DFT results

low-density a-InGaZnO4 (ρ = 5.53 g/cm³), Zn atom (bonded to 4 O; 3.36 Å from the defect) at an O vacancy holding one H (charge -1; as H on metal; the missing O was bonded to 1 Ga and 2 Zn; nearest metals Ga at 1.6 Å, Zn at 2.4 Å, Zn at 2.8 Å, Zn at 3.3 Å and Ga at 3.3 Å) by r²SCAN (remark: such values missed their lab check; a learned potential made the glass; metals trap two of the electrons, and in HSE06 such forms are almost never as stable as charge +1) → C_Q (e²qQ/h) of ⁶⁷Zn -27.3 MHz, quadrupolar asymmetry 0.75
amorphous multicomponent oxide with In, Ga and Zn cations in a mole ratio of 1:1:2, Zn atom (bonded to 4 O; 3.59 Å from the defect) at an O vacancy holding two H (charge +2; as one H on metal and a hydroxyl; the missing O was bonded to 2 In and 2 Zn; nearest metals In at 2.0 Å, Zn at 2.5 Å, In at 2.8 Å, Zn at 3.1 Å and Zn at 3.5 Å) by r²SCAN (remark: such values missed their lab check; a learned potential made the glass) → C_Q (e²qQ/h) of ⁶⁷Zn 20.9 MHz, quadrupolar asymmetry 0.32